Computed values

A neutral H vacancy in FrAsH in C2/m (36-atom cell, from the pure elements) was studied in GGA-PBEsol, where its formation energy equals 0.5 eV.

The point defect F$_\text{O}$ in cubic Mn1 O6 Sr2 Zr1 in Fm$\bar{3}$m (1 in 24) was studied in PBEsol+DMFT (remark: not the ground state), where its largest lasting moment of a d shell in the paramagnet equals 3.852 μB and its largest instantaneous moment of a d shell equals 3.948 μB.

SbSeBr in P3m1 was studied in DSH, where its calculated band gap equals 1.6 eV. Experimentally, SbSeBr (SbSI type, Pnma) has a band gap of 1.84 eV.

A (001) film of AgBS2 (about 9 Å thick (on the ordered crystal's own axes)) was studied in GGA-PBEsol, where its ionization energy equals 6.0 eV.

Within HSE12, a neutral N-on-C antisite in Nb3CN2 in R32 (48-atom cell) is found to have a density of states within about 0.4 eV of the Fermi level of 0.261 states/eV per atom.

The point defect Pb$_\text{Ir}$ in tetragonal B2 Ir2 La1 N1 in I4/mmm (1 in 10) was studied in HSEsol, where its density of states within about 0.4 eV of the Fermi level equals 0.229 states/eV per atom.

monoclinic B1 Cu2 Ga1 S3 Se1 in Cc was studied in PET-MAD-S 1.6 (machine-learned potential), where its shear modulus (Hill average) equals 39.06 GPa, its Young's modulus (Hill average) equals 101.3 GPa, its highest zone-centre vibration of the computed cell equals 698.2 cm⁻¹, its energy of mixing from Cu2GaBSe4 and Cu2GaBS4 in the Ama2 structure equals 4.738 meV/atom, its Poisson's ratio (Hill average) equals 0.296 and its longitudinal speed of sound in a polycrystal equals 5.385 km/s.

The neutral point defect V$_\text{Ge}$ (site 2 of 6) in triclinic C1 Ge6 Si5 Sn2 in P1 (28-atom cell, from the pure elements) was studied in MACE-MPA-0 (machine-learned potential), where its formation energy equals 1.0 eV.

Ni3Cu5 in Cmmm was studied in r²SCAN (remark: doubtful: the average over energy may be far from the value at the Fermi level itself, and can even change the other way), where its density of states within about 0.4 eV of the Fermi level equals 1.018 states/eV per atom.

Within GGA-PBEsol, Cu3Au-type Mn$_3$Sb(111) (8.7 Å film) is found to have a density of states within about 0.2 eV of the Fermi level of 1.045 states/eV per atom, a spin polarisation near the Fermi level of -13.99 % and a largest spin moment on one atom of 2.495 μB.

Within LDA, monoclinic Cd1 Cl1 O2 Sb1(010) in P2$_1$/m (6.0 Å film) (remark: doubtful: it includes the strain energy of another functional's geometry) is found to have a surface energy of 0.8 J/m².

Within HSE, a neutral P vacancy (9-fold site) in Cs3RbAg2P2 in Pm (32-atom cell, from the pure elements) (remark: doubtful: it includes the strain energy of another functional's geometry) is found to have a formation energy of 3.0 eV.

A neutral N vacancy (next to 1 Al and 3 Ga) in InGa6AlN8 in F-43m (32-atom cell) was studied in EV93 (remark: doubtful: the moment doesn't fit the electron count, so bands are partly filled on this k-mesh), where its net spin moment of the cell equals 0.774 μB and its largest spin moment on one atom equals 0.112 μB.

The point defect Mn$_\text{Ru}$ in hexagonal Ga1 Mg2 Ru1 in P6$_3$/mmc (1 in 8) was studied in HSE, where its density of states within about 0.4 eV of the Fermi level equals 0.453 states/eV per atom, its spin polarisation near the Fermi level equals -1.02 %, its net spin moment of the cell equals 3.603 μB and its largest spin moment on one atom equals 4.350 μB.

Within r2SCAN+SOC, the (110) surface of CaLaPdAu in F-43m (12.7 Å film) is found to have a surface energy of 0.8 J/m².

The point defect Zr$_\text{Au}$ in tetragonal Au1 Pd2 in I4/mmm (1 in 9) was studied in r2SCAN+SOC, where its density of states within about 0.4 eV of the Fermi level equals 0.898 states/eV per atom.

Within HSE, hexagonal C1 Ca1 F1 O3 Rb1(11$\bar{2}$0) in P$\bar{6}$m2 (12.8 Å film) is found to have an ionization energy of 6.7 eV.

Within LDA, orthorhombic As1 Bi1 Ni4 Sb2 Zr3 in I222 (remark: doubtful: it includes the strain energy of another functional's geometry) is found to have an energy of mixing from Zr3Ni4Bi2Sb2 and Zr3Ni4As2Sb2 in the I-42m structure of 11.06 meV/atom.

triclinic As8 Cd1 Zn1 in P$\bar{1}$ was studied in r²SCAN, where its density equals 5.542 g/cm³, its mean distance to the nearest neighbour equals 2.478 Å, its lattice constant a equals 5.395 Å, its lattice constant b equals 5.475 Å, its lattice constant c equals 7.990 Å and its mean distance from Cd to its 6 nearest neighbours equals 2.854 Å.

The point defect Pd$_\text{Ni}$ (4-fold site) in orthorhombic As4 Ca2 Co1 Ni3 in C222 (1 in 9) was studied in GGA-PBEsol, where its substitution energy equals -0.2 eV.

Within r2SCAN+D3(BJ), an ultrathin sheet of monoclinic Ca1 I6 Th1 in C2/m (2 layers) is found to have an ionization energy of 6.7 eV.

The neutral point defect V$_\text{Al}$ (12-fold site) in orthorhombic Al3 Pt1 in Cmcm (32-atom cell, Al-rich) was studied in r²SCAN, where its formation energy equals 1.5 eV.

Within GGA-PBEsol, Ti2VO6 in P42/mnm is found to have a largest spin moment on one atom of 0.713 μB.

Within PET-OMat-S (machine-learned potential), CuTaVO6 in P1 (remark: not the ground state) is found to have a bulk modulus of 105 GPa.

Within r2SCAN+D3(BJ), the point defect P$_\text{N}$ in rhombohedral As4 Ga7 N3 in R3 (1 in 6) is found to have a calculated widest gap near the Fermi level of 0.703 eV and a calculated gap between filled and empty levels of 0.703 eV.

The point defect S$_\text{Cl}$ in a sheet of As1 Ca1 Cl1 Zn1 (1 in 8) was studied in r²SCAN, where its lattice constant a equals 4.121 Å, its height between the outermost atoms equals 9.894 Å, its mean distance from the doped site to its 3 nearest neighbours equals 2.593 Å and its change in area per atom equals -0.581 %.

Within GGA-PBEsol, tetragonal O6 Ta2 W1(001) in P4$_2$/mnm (12.7 Å film) is found to have a density of states within about 0.2 eV of the Fermi level of 0.535 states/eV per atom.

P substituting for O (site 2 of 4) in BiIO4 in Pca21 (1 in 16) was studied in HSE06+D3(BJ), where its calculated gap between filled and empty levels equals 0.981 eV, its net spin moment of the cell equals 1 μB and its largest spin moment on one atom equals 0.340 μB.

AlGa2Si3P3 in Cm was studied in HSE, where its energy of mixing from AlSiP and GaSiP in the R3m structure equals 1.052 meV/atom.

Within GGA-PBEsol, tetragonal Gd1 Pt1 Si1(110) in I4$_1$md (7.2 Å film) is found to have a work function of 3.9 eV.

Within r²SCAN, the neutral point defect Sr$_\text{In}$ in cubic In1 Pd4 Sr1 in F$\bar{4}$3m (24-atom cell, from the pure elements) is found to have a formation energy of -0.7 eV.

Within WC, trigonal Co1 Cu4 Pt1 in P$\bar{3}$m1 is found to have a magnetic moment of 0.3 μB per atom.